Simulation summary

1. In-Ga-Zn oxide (amorphous, 1:3:6 metal atomic ratio), Zn atom (bonded to 4 O; 3.50 Å from the defect) at an O vacancy (charge +2; the missing O was bonded to 1 Ga and 2 Zn; nearest metals Zn at 2.3 Å, Zn at 2.4 Å, Ga at 2.5 Å, Zn at 2.9 Å and Ga at 3.0 Å): HSE06 on r²SCAN geometries (remark: such values missed their lab check; a learned potential made the glass) ⁶⁷Zn NQCC (C_Q) 27.9 MHz
2. amorphous In-Zn oxide (In:Zn = 1:5), Zn atom (bonded to 5 O; 3.22 Å from the defect) at interstitial H (charge +1; as a hydroxyl; nearest metals In at 2.5 Å, Zn at 2.5 Å, Zn at 2.6 Å, Zn at 2.8 Å and Zn at 2.8 Å): HSE06 on r²SCAN geometries (remark: such values missed their lab check; a learned potential made the glass; includes a lasting rearrangement of the glass; the sign means little, as η is near 1) ⁶⁷Zn NQCC (C_Q) -7.1 MHz
3. indium zinc oxide (amorphous, 1 In per 2 Zn), Zn atom (bonded to 4 O; 3.60 Å from the defect) at an O vacancy (charge +2; the missing O was bonded to 2 In and 2 Zn; nearest metals Zn at 2.2 Å, In at 2.5 Å, Zn at 2.6 Å, In at 2.6 Å and Zn at 3.3 Å): r²SCAN (remark: such values missed their lab check; a learned potential made the glass) ⁶⁷Zn NQCC (C_Q) 25.6 MHz, quadrupolar asymmetry parameter η<sub>Q</sub> 0.32
4. gallium zinc oxide (amorphous, 1 Ga per 2 Zn), Zn atom (bonded to 4 O; 3.32 Å from the defect) at an O vacancy (charge +2; the missing O was bonded to 1 Ga and 3 Zn; nearest metals Ga at 2.1 Å, Zn at 2.4 Å, Zn at 2.4 Å, Zn at 2.6 Å and Zn at 3.3 Å): LAK on r²SCAN geometries (remark: such values missed their lab check; a learned potential made the glass; includes a lasting rearrangement of the glass) ⁶⁷Zn NQCC (C_Q) -22.4 MHz
5. In-Ga-Zn oxide (amorphous, 1:4:1 metal atomic ratio), Zn atom (bonded to 4 O at 1.92 to 2.24 Å), quenched structure 6, no defects: HSE06 on r²SCAN geometries (remark: such values missed their lab check; a learned potential made the glass) ⁶⁷Zn NQCC (C_Q) 47.8 MHz
6. gallium zinc oxide (amorphous, 1 Ga per 5 Zn), Zn atom (bonded to 4 O; 2.48 Å from the defect) at interstitial H (charge +1; as a hydroxyl; nearest metals Zn at 2.5 Å, Zn at 2.5 Å, Zn at 2.6 Å, Zn at 2.8 Å and Zn at 2.9 Å): r²SCAN (remark: such values missed their lab check; a learned potential made the glass; includes a lasting rearrangement of the glass; the sign means little, as η is near 1) ⁶⁷Zn NQCC (C_Q) -14.4 MHz, quadrupolar asymmetry parameter η<sub>Q</sub> 0.91
7. In-Ga-Zn oxide (amorphous, 2:1:3 metal atomic ratio), Zn atom (bonded to 4 O; to 5 O without the defect; 2.85 Å from the defect) at an O vacancy holding two H (charge 0; as two H on metals; the missing O was bonded to 2 In and 2 Zn; nearest metals In at 2.2 Å, In at 2.2 Å, Zn at 2.4 Å, Zn at 3.1 Å and Zn at 3.1 Å): LAK on r²SCAN geometries (remark: such values missed their lab check; a learned potential made the glass) ⁶⁷Zn NQCC (C_Q) -17.3 MHz
8. In-Ga-Zn oxide (amorphous, 2:3:1 metal atomic ratio), Zn atom (bonded to 4 O; 3.71 Å from the defect) at an O vacancy (charge +2; the missing O was bonded to 2 Ga and 1 Zn; nearest metals Ga at 1.7 Å, Ga at 2.3 Å, Zn at 2.5 Å, Ga at 3.4 Å and Zn at 3.7 Å): HSE06 on r²SCAN geometries (remark: such values missed their lab check; a learned potential made the glass; includes a lasting rearrangement of the glass) ⁶⁷Zn NQCC (C_Q) 33.6 MHz
9. In-Ga-Zn oxide (amorphous, 5:1:6 metal atomic ratio), Zn atom (bonded to 5 O; 2.36 Å from the defect) at interstitial H (charge -1; as a hydroxyl; nearest metals Zn at 2.4 Å, Zn at 2.4 Å, Zn at 2.4 Å, Ga at 2.6 Å and In at 2.7 Å): r²SCAN (remark: such values missed their lab check; a learned potential made the glass; it may ionize in a larger cell; metals trap two of the electrons, and in HSE06 such forms are almost never as stable as charge +1; includes a lasting rearrangement of the glass; the sign means little, as η is near 1) ⁶⁷Zn NQCC (C_Q) -19.6 MHz, quadrupolar asymmetry parameter η<sub>Q</sub> 0.90
10. In-Ga-Zn oxide (amorphous, 1:1:2 metal atomic ratio), Zn atom (bonded to 4 O; 3.12 Å from the defect) at an O vacancy with one H 3.1 Å away (charge -1; as H on metal; the missing O was bonded to 1 In, 1 Ga and 2 Zn; the metals nearest to the vacant site are In at 1.7 Å, In at 2.1 Å, Zn at 2.2 Å, Ga at 2.7 Å and Zn at 3.2 Å): r²SCAN (remark: such values missed their lab check; a learned potential made the glass; metals trap two of the electrons, and in HSE06 such forms are almost never as stable as charge +1; includes a lasting rearrangement of the glass) ⁶⁷Zn NQCC (C_Q) -15.9 MHz, quadrupolar asymmetry parameter η<sub>Q</sub> 0.81
11. indium zinc oxide (amorphous, 1 In per 1 Zn), Zn atom (bonded to 4 O at 1.93 to 2.06 Å), quenched structure 6, no defects: r²SCAN (remark: such values missed their lab check; a learned potential made the glass) ⁶⁷Zn NQCC (C_Q) 17.6 MHz, quadrupolar asymmetry parameter η<sub>Q</sub> 0.57
12. indium zinc oxide (amorphous, 1 In per 3 Zn), Zn atom (bonded to 4 O at 1.90 to 2.14 Å), quenched structure 5, no defects: r²SCAN (remark: such values missed their lab check; a learned potential made the glass) ⁶⁷Zn NQCC (C_Q) 36.4 MHz, quadrupolar asymmetry parameter η<sub>Q</sub> 0.50
13. In-Ga-Zn oxide (amorphous, 2:1:2 metal atomic ratio), Zn atom (bonded to 4 O; 3.38 Å from the defect) at an O vacancy (charge +2; the missing O was bonded to 2 In and 1 Ga; nearest metals Ga at 2.0 Å, In at 2.4 Å, In at 2.4 Å, Zn at 3.1 Å and Ga at 3.3 Å): LAK on r²SCAN geometries (remark: such values missed their lab check; a learned potential made the glass) ⁶⁷Zn NQCC (C_Q) -22.7 MHz
14. In-Ga-Zn oxide (amorphous, 3:1:2 metal atomic ratio), Zn atom (bonded to 5 O; 2.99 Å from the defect) at an O vacancy with one H 3.6 Å away (charge -1; as H on metal; the missing O was bonded to 3 In and 1 Ga; the metals nearest to the vacant site are Zn at 1.5 Å, Ga at 1.6 Å, In at 2.5 Å, Zn at 2.8 Å and Zn at 3.5 Å): LAK on r²SCAN geometries (remark: such values missed their lab check; a learned potential made the glass; it may ionize in a larger cell; metals trap two of the electrons, and in HSE06 such forms are almost never as stable as charge +1) ⁶⁷Zn NQCC (C_Q) -17.9 MHz
15. In-Ga-Zn oxide (amorphous, 1:1:4 metal atomic ratio), Zn atom (bonded to 5 O; 3.45 Å from the defect) at interstitial H (charge -1; as H on metal; nearest metals Zn at 1.7 Å, In at 2.0 Å, Zn at 2.8 Å, In at 3.3 Å and Zn at 3.4 Å): HSE06 on r²SCAN geometries (remark: such values missed their lab check; a learned potential made the glass; usually not the lowest form at this charge) ⁶⁷Zn NQCC (C_Q) -19.0 MHz
16. indium zinc oxide (amorphous, 2 In per 1 Zn), Zn atom (bonded to 4 O; 2.47 Å from the defect) (the higher in coupling of 2 such) at interstitial H (charge -1; as a hydroxyl; nearest metals Zn at 2.4 Å, Zn at 2.5 Å, Zn at 2.5 Å, Zn at 2.6 Å and In at 3.0 Å): r²SCAN (remark: such values missed their lab check; a learned potential made the glass; it may ionize in a larger cell; metals trap two of the electrons, and in HSE06 such forms are almost never as stable as charge +1) ⁶⁷Zn NQCC (C_Q) 16.1 MHz, quadrupolar asymmetry parameter η<sub>Q</sub> 0.42
17. gallium zinc oxide (amorphous, 1 Ga per 1 Zn), Zn atom (bonded to 4 O; 3.23 Å from the defect) at an O vacancy (charge 0; the missing O was bonded to 2 Ga and 1 Zn; nearest metals Ga at 1.4 Å, Zn at 1.8 Å, Ga at 2.0 Å, Zn at 3.1 Å and Zn at 3.2 Å): r²SCAN (remark: such values missed their lab check; a learned potential made the glass) ⁶⁷Zn NQCC (C_Q) -20.0 MHz, quadrupolar asymmetry parameter η<sub>Q</sub> 0.60
18. gallium zinc oxide (amorphous, 2 Ga per 1 Zn), Zn atom (bonded to 4 O; 2.88 Å from the defect) at an O vacancy (charge +2; the missing O was bonded to 2 Ga and 1 Zn; nearest metals Ga at 2.0 Å, Ga at 2.4 Å, Zn at 2.9 Å, Ga at 3.0 Å and Zn at 3.7 Å): LAK on r²SCAN geometries (remark: such values missed their lab check; a learned potential made the glass; includes a lasting rearrangement of the glass) ⁶⁷Zn NQCC (C_Q) -16.8 MHz
19. In-Ga-Zn oxide (amorphous, 5:1:3 metal atomic ratio), Zn atom (bonded to 4 O; 3.97 Å from the defect) at an O vacancy (charge 0; the missing O was bonded to 4 In; nearest metals In at 1.8 Å, In at 1.9 Å, In at 1.9 Å, In at 3.6 Å and In at 3.7 Å): HSE06 on r²SCAN geometries (remark: such values missed their lab check; a learned potential made the glass) ⁶⁷Zn NQCC (C_Q) 15.5 MHz
20. amorphous In-Zn oxide (In:Zn = 5:1), Zn atom (bonded to 4 O; 3.44 Å from the defect) at an O vacancy with one H 2.1 Å away (charge -1; as H on metal; the missing O was bonded to 3 In; the metals nearest to the vacant site are In at 1.7 Å, In at 1.8 Å, In at 2.2 Å, In at 3.6 Å and In at 3.9 Å): r²SCAN (remark: such values missed their lab check; a learned potential made the glass; the structure isn't a minimum in HSE06; metals trap two of the electrons, and in HSE06 such forms are almost never as stable as charge +1; the sign means little, as η is near 1) ⁶⁷Zn NQCC (C_Q) 33.3 MHz, quadrupolar asymmetry parameter η<sub>Q</sub> 0.98
21. In-Ga-Zn oxide (amorphous, 4:1:1 metal atomic ratio), Zn atom (bonded to 4 O; 3.96 Å from the defect) at an O vacancy holding one H (charge +1; as H on metal; the missing O was bonded to 2 In and 1 Ga; nearest metals Ga at 1.7 Å, In at 2.4 Å, In at 2.6 Å, In at 3.3 Å and In at 3.6 Å): LAK on r²SCAN geometries (remark: such values missed their lab check; a learned potential made the glass) ⁶⁷Zn NQCC (C_Q) 9.3 MHz
22. In-Ga-Zn oxide (amorphous, 3:2:1 metal atomic ratio), Zn atom (bonded to 3 O; to 4 O without the defect; 2.70 Å from the defect) at an O vacancy holding one H (charge -1; as H on metal; the missing O was bonded to 1 In, 1 Ga and 2 Zn; nearest metals Ga at 1.8 Å, Zn at 2.1 Å, In at 2.4 Å, Zn at 2.7 Å and Ga at 3.2 Å): HSE06 on r²SCAN geometries (remark: such values missed their lab check; a learned potential made the glass; it may ionize in a larger cell; metals trap two of the electrons, and in HSE06 such forms are almost never as stable as charge +1) ⁶⁷Zn NQCC (C_Q) 55.2 MHz